Cs2PdBr4 [I4/mmm, #139], on the lattice of Rb2PdBr4 by PBEsol → total (electronic + ionic) dielectric constant 4.8
RbKAgSb [Ama2, #40] by PBEsol (remark: doubtful) → total (electronic + ionic) dielectric constant 12.0
FrInO2 [I-42d, #122], +1% uniaxial strain along [100] by r²SCAN → total (electronic + ionic) dielectric constant 12.8
ZnHfO3 [R3c, #161], on the lattice of ZnGeO3 by r²SCAN+D3(BJ)-ATM → total (electronic + ionic) dielectric constant 12.7
Zn5Se2Te3 [R3m, #160] by PBEsol (remark: doubtful) → total (electronic + ionic) dielectric constant 11.5
BaAgIBr2 [C2/m] by PBEsol → total (electronic + ionic) dielectric constant 8.2
NaCaLaBr6 [P3], -1.5% biaxial strain in the (11-20) plane by PBEsol → total (electronic + ionic) dielectric constant 11.4
K2NiF4-type Ca2SiO4, -1% biaxial strain in the (100) plane by r²SCAN+D4 → total (electronic + ionic) dielectric constant 14.1
CsRbHgTe [F-43m, #216] by PBEsol → total (electronic + ionic) dielectric constant 14.4
Li4SSe [P4/mmm, #123] by PBEsol → total (electronic + ionic) dielectric constant 7.7
Y2ScNa3O6 [C2/m, #12] by PBEsol → total (electronic + ionic) dielectric constant 15.9
MgZnSe2 [P3m1, #156] by PBEsol → total (electronic + ionic) dielectric constant 8.8
Ba4SeS2Te [Pmmm, #47], +0.5% uniaxial strain along [001] by PBEsol → total (electronic + ionic) dielectric constant 18.6
HfZrSiGeO8 [I-4m2, #119] by PBEsol → total (electronic + ionic) dielectric constant 13.7
KLuTe2 [R-3m, #166] by r²SCAN → total (electronic + ionic) dielectric constant 11.7
InAl4P5 [R3m, #160] by PBEsol → total (electronic + ionic) dielectric constant 11.1
LiBSe2 [I-42d, #122], at 3 GPa by BLYP → total (electronic + ionic) dielectric constant 7.9
Lu2CrO6 [I-42m, #121], +1.5% shear strain between [110] and [001] by PBEsol → total (electronic + ionic) dielectric constant 12.8
alpha-Bi2O3 [P21/c, #14], +1.6% biaxial strain in the (001) plane by PBEsol → total (electronic + ionic) dielectric constant 34.3; vs experimental value: unstrained Bi2O3 (P21/c): static permittivity 18.2 (298 K, at 2 MHz)
KAuS2 [P4/mbm, #127] by r²SCAN → total (electronic + ionic) dielectric constant 8.9
Bi2TlO4F [C2/m, #12] by r²SCAN+D3(BJ) → total (electronic + ionic) dielectric constant 38.1
CsK2BiF6 [R3] by PBEsol → total (electronic + ionic) dielectric constant 7.1
TaNb3N4O4 [Cm, #8] by PBEsol → total (electronic + ionic) dielectric constant 55.5
Rb6OTe2 [P-3m1, #164] by r²SCAN+D3(BJ)-ATM → total (electronic + ionic) dielectric constant 8.3
La5NaS8 [I-4, #82] by PBEsol → total (electronic + ionic) dielectric constant 19.8
RbTlI2 [R3m] by PBEsol → total (electronic + ionic) dielectric constant 9.6
BeCdSSe [Pmc21] by PBEsol → total (electronic + ionic) dielectric constant 9.5
CaIn2TiO6 [R3, #146] by PBEsol → total (electronic + ionic) dielectric constant 18.0
Li5PTe [P4/mmm, #123] by r²SCAN (remark: doubtful: two programs disagree under PBEsol) → total (electronic + ionic) dielectric constant 35.1
SrCaO2 [I41/amd] by PBEsol → total (electronic + ionic) dielectric constant 23.2
GaAl2P3 [Imm2, #44], -1% uniaxial strain along [100] by PBEsol → total (electronic + ionic) dielectric constant 11.2
KRb3Br3ClF4 [Amm2, #38] by PBEsol → total (electronic + ionic) dielectric constant 9.4